Calculated properties

Q: What does r²SCAN give for a thin (001)-oriented layer of GaInZn (about 12 Å thick (on the ordered crystal's own axes))?
A: The workfunction is 4.16 eV.

Task: estimate the r2SCAN+rVV10 result for a (101̄1)-oriented NiPd₂Ge₄ surface (No. 166) (9.9 Å film).
Answer: workfunction 4.72 eV